First-principles data

[WC] SiGe7 (P-43m) (remark: doubtful: it includes the strain energy of another functional's geometry): energy of mixing from Si and Ge in the Fd-3m structure = 7.764 meV/atom
[r2SCAN] zincblende SiGe (remark: doubtful): energy of mixing from Si and Ge in the Fd-3m structure = 22.53 meV/atom